[transition-state theory on r²SCAN+rVV10] (101) surface of α-cristobalite SiO2 with 4.9 Q³ silanols per nm², reaction O-SiH(OH)2* + H2O → O-Si(OH)3* + H2 (co-reactant's ligand exchange; following O-H* + SiH(NMe2)3 → O-SiH(NMe2)2* + HNMe2 and then O-SiH(NMe2)2* + H2O → O-SiH(NMe2)(OH)* + HNMe2 and then O-SiH(NMe2)(OH)* + H2O → O-SiH(OH)2* + HNMe2; the grafted Si is bonded to one O of the surface), 1.63 nm² cell (remark: this method missed its lab check on barriers; a higher saddle may lie on the way): lg(k/s⁻¹) for passage over the barrier from the adsorbed state at 300 °C = -1.3, lg(k/s⁻¹) for passage over the barrier from the adsorbed state at 400 °C = 0.7